Simulation summary

Within RPBE, ClF adsorbed on the clean Cu(111) surface (coverage 1.14 per nm², reacted: split into F (on Cu) and Cl (on Cu), 1 Cl-F bond opened) is found to have a shortest Cl-Cu bond length between adsorbate and surface of 2.41 Å.